Computed values

Calculations on the reaction Cu(P(CH3)3)(Cp)* + H* → Cu(P(CH3)3)* + CpH* on Al-terminated θ-CuAl2(001) precovered with 16.4 H per nm² (1.83 nm² cell) with harmonic transition-state theory on RPBE//rev-vdW-DF2 (remark: the surface itself rearranges; the layer rearranges into a higher form than its reference, and a lower one may exist; the barrier may be too high, as the path starts above the reactants' lowest state; may include a further rebuilding of the surface; DFT didn't follow the whole path; may be too fast, as any rise to the separated fragments isn't counted) yield a log10 of the forward rate constant in s⁻¹ at 200 °C, per site at unit coverages of 10.0, a log10 of the forward rate constant in s⁻¹ at 300 °C, per site at unit coverages of 10.7 and a log10 of the forward rate constant in s⁻¹ at 400 °C, per site at unit coverages of 11.3.
With r2SCAN+rVV10, we obtain for a Ru atom (in O3Ru; bonded to 3 O, and to Al of the surface) of reacted RuO4 (split into O3Ru (on Al) and O (on Al)) on bare Al(111) slab (θ = 0.91 nm⁻²) (remark: other products may be lower) a distance from Ru to its nearest bonded O neighbour of 1.69 Å, a Ru-O bond length (max) of 2.03 Å, a Ru–Al bond length to the surface of 2.34 Å and a height h above the top non-H atom of the adsorbate-free slab of 1.9 Å.
With r2SCAN+rVV10 on rescaled r2SCAN geometries, we obtain for the V_C–Br complex in tantalum carbide TaC (Fm-3m) (Br neighboring 6 Ta and 12 C, vacancy creation included, reference states: Br2(g) for added Br, elemental carbon for removed C) (remark: not checked against measurements) an energy of solution ΔE_sol (ZPE not included) of 5.25 eV and an impurity solution energy after r2SCAN zero-point correction of 5.28 eV.
With r2SCAN-D4/SMD//B3LYP-D4, we obtain for the aqueous-phase reaction of HF2⁻ and NH4⁺ with the silicon cluster model SiH2F-SiH3 that breaks the Si–Si bond (microsolvated by 3 additional H2O, c(preassociated etchant) = 1 mol/L, associative path) (remark: this method missed its lab check; the change with temperature is unreliable) a log10(k_Eyring/s⁻¹) per bond at 80 °C with 1 mol/L pre-associated etchant of 1.0.
Calculations on decomposition of adsorbed RhCl(CO)2 to adsorbed RhCl(CO) and adsorbed CO on Rh(211) with 11.2 preadsorbed H atoms per nm² (supercell area of 1.07 nm²) with RPBE//rev-vdW-DF2 (remark: the barrier may be too high, as the path starts above the reactants' lowest state; any barrier to entering the layer is left out) yield an apparent activation barrier, referenced to the gas-phase reactant of -1.64 eV.
With r2SCAN ΔSCF, we obtain for an N atom (bonded to 6 Ti at 2.10 to 2.17 Å; 3.0 Å from the defect's centre; 2.1 Å into the electrode from the electrode's outer plane) at O on N's site (4.3 Å into the electrode from the electrode's outer plane) in a stack of TiN(001)/a-Al2O3/TiN(001) MIM structure with 5.2 added oxygen atoms per nm² (remark: atoms' shifts narrowly missed their lab check; one small model of the interface; the stack has a lower, rebuilt form) a N 1s core-level shift (CLS) referenced to the same atom in the defect-free cell of 0.12 eV.
Calculations on a Cl atom (bonded to 2 Zn of the surface) of reacted HCl (split into Cl (on Zn) and H (on O)) on ZnO(10-10) (wurtzite, clean surface) (θ = 0.75 nm⁻²) with r2SCAN+rVV10 (remark: other products may be lower) yield a min. Cl-Zn bond length (to surface) of 2.29 Å, a length of the longest bond from chlorine to surface zinc of 2.46 Å and a height h above the top non-H atom of the adsorbate-free slab of 1.8 Å.
Calculations on C on O's site with added H near the interface of amorphous Al2O3 on amorphous InGaZnO4 (1.2 Å into the amorphous InGaZnO4 from interface 1) with DFT-r2SCAN (remark: one site in one model; one charge is only metastable; the glass itself may hold the carrier; the passivant doesn't stay bonded at the defect; includes a wider rearrangement of the stack; the same calculation in HSE06 missed its lab check) yield an Et − Ev (+3/+2), a-InGaZnO4 of 2.37 eV and an Et − Ev (+2/+1), a-InGaZnO4 of 1.59 eV.
Calculations on the Al–S complex (Al(Si)–S(O)) in quartz (SiO2) (P3_221) (charge 0, spin 1/2, about C1 symmetry, nucleus: O with 2 Si at 1.61 to 1.62 Å, 3.36 Å from the atom with the most spin) with DFT-HSE06 yield a ¹⁷O HFC principal value Aii (lowest in magnitude) of -3.36 MHz, a principal component of A(¹⁷O) with the second-largest magnitude of -3.39 MHz, a largest-magnitude principal value of the ¹⁷O hyperfine tensor of -7.79 MHz and a core contribution to the ¹⁷O Fermi contact term of 0.94 MHz.
Calculations on the Mg–P complex (Mg(Si)–P(C)) in 4H-SiC (P6_3mc) (4H polytype, charge 0, spin 1/2, on the quasi-cubic site of C and the quasi-cubic site of Si, about Cs symmetry, nucleus: Si with 4 C at 1.87 to 1.91 Å, 1.88 Å from the atom with the most spin) with PBEsol on HSE06 geometries yield a spin density integrated over the atom's Voronoi cell of 0.011 electrons.
Calculations on an O atom (bonded to 1 Ti at 1.98 Å and 2 Hf at 2.02 to 2.06 Å; 4.1 Å from the defect's centre; 2.0 Å into the amorphous HfO2 from the electrode's outer plane) at O on C's site (2.0 Å into the electrode from the electrode's outer plane) in a stack of metal-insulator-metal stack (amorphous HfO2, Ti3AlC(001) electrodes) with PBEsol ΔSCF on r2SCAN geometries (remark: atoms' shifts narrowly missed their lab check; one small model of the interface; the stack's own moments are left out) yield an O 1s core-level shift (CLS) referenced to the same atom in the defect-free cell of 0.08 eV, an initial-state term of ΔEB(O 1s) relative to the same atom in the defect-free model of 0.11 eV and a final-state relaxation contribution to the O 1s BE shift vs. the same atom with no defect of -0.03 eV.
With HSE06+D3(BJ), we obtain for an O vacancy with added 2 H near the interface of amorphous Al2O3 on SnO(001) (1.1 Å into the amorphous Al2O3 from interface 1) (remark: one site in one model; not checked against measurements) a passivation energy referenced to molecular H2 (negative = exothermic, EF at mid-gap of SnO) of -1.13 eV.
Calculations on Pd substituting for Al (Pd(Al)) in ordered AlSb0.75As0.25 (P-43m) (ordered phase of the alloy) with DFT-HSE06 yield a maximum stable charge state of 1 e.
Calculations on Ga on Al's site next to S on N's site in wurtzite AlN (P63mc) (charge 0, spin 1/2, about Cs symmetry, nucleus: Al with 4 N at 1.87 to 1.90 Å, 4.93 Å from the atom with the most spin, mean of 2 alike) with r2SCAN on HSE06 geometries (remark: the isotropic part lacks core polarization) yield a ²⁷Al isotropic hyperfine coupling constant of 32.9 MHz and a ²⁷Al anisotropic hyperfine constant b (A∥ = a + 2b) of 1.27 MHz.
With DFT-r2SCAN, we obtain for an In atom (bonded to 5 O; 3.50 Å from the defect) at an O vacancy (charge +2; the missing O was bonded to 1 In and 2 Ga; nearest metals Ga at 1.7 Å, In at 2.3 Å, Ga at 2.9 Å, Ga at 3.0 Å and In at 3.5 Å) in a-In–Ga–Zn–O with cation ratio In:Ga:Zn = 3:2:1 (remark: such values missed their lab check, which had only other elements; a learned potential made the glass) a C_Q(¹¹⁵In) of -87 MHz and a quadrupolar asymmetry of 0.60.
With ωB97X-D3(BJ), we obtain for the reactant complex of the gas-phase protolysis Ni(tmeda)Cl2 + (CH3)2NNH2 → Ni(CH3N(CH3)NH)(tmeda)Cl + HCl (triplet; tmeda: tetramethylethylenediamine) a H–Cl distance (bond formed in the reaction) of 2.27 Å and a MBO of the H–Cl bond that forms in the reaction of 0.09.